DFT results

When VAlTe<sub>2</sub>O<sub>8</sub> [P2<sub>1</sub>/c, no. 14] is calculated with r2SCAN+rVV10, the magnitude of the V quadrupole coupling constant is 3.59 MHz and the V NQR frequency ν<sub>NQR</sub> (highest line) is 0.729 MHz. We ran r2SCAN on SnGa<sub>2</sub>Sr [Pnma, no. 62] and found that its zz component of the Sr electric-field-gradient tensor in its principal axis system is -0.96 ×10²¹ V/m², its EFG asymmetry (Sr) is 0.19, its magnitude of the Sr quadrupole coupling constant is 7.07 MHz, its Sr NQR frequency ν<sub>NQR</sub> (highest line) is 1.17 MHz, its zz component of the Sn electric-field-gradient tensor in its principal axis system is 10.1 ×10²¹ V/m² and its EFG asymmetry (Sn) is 0.33. We ran r2SCAN on TlVO2F2 [P21/m] and found that its convex hull distance ΔE<sub>hull</sub> is 19 meV/atom, its atomization energy per atom is 4.81 eV atom⁻¹, its crystal density is 5.61 g cm⁻³ and its spin-orbit-corrected formation energy per atom is -2.416 eV atom⁻¹. When MnICl [P2<sub>1</sub>/c, no. 14] is calculated with HSE06, the calculated E<sub>g</sub> is 3.71 eV. When Pd3Al [P4/mbm] is calculated with r2SCAN, the B<sub>0</sub> is 174 GPa. When NiRh4Ge2 [R-3m] is calculated with r2SCAN, the magnetic moment is 0.24 Bohr magnetons per atom. We ran r2SCAN on Ca3Pd3Ga8 [Immm] and found that its Ca 3d PDOS at E<sub>F</sub> (states/eV/Ca atom) is 0.23, its Pd 4d PDOS at E<sub>F</sub> (states/eV/Pd atom) is 0.16, its Ga 4s PDOS at E<sub>F</sub> (states/eV/Ga atom) is 0.031 and its Ga 4p PDOS at E<sub>F</sub> (states/eV/Ga atom) is 0.28. When Ga<sub>4</sub>Zn<sub>3</sub>Sr<sub>2</sub>Ge [P-4m2, no. 115] is calculated with r2SCAN, the ω<sub>p</sub> is 4.84 eV, the rms electron group velocity at E<sub>F</sub> is 7.46 ×10⁵ m/s, the ρλ is 16.8 ×10⁻¹⁶ Ω m², the lowest plasma frequency ω<sub>p</sub> is 2.89 eV, the maximum plasma energy ħω_p is 5.57 eV and the ρλ along the most favorable axis is 13.2 ×10⁻¹⁶ Ω m².